DFT results

Formula; Symmetry; Functional; Result
Ge7SiO16; P2, #3; HSE; calculated bandgap 5.63 eV
NiTi(PO4)2; P2_1/c, #14; r2SCAN+U; gravimetric capacity when filled with Li 45 mAh/g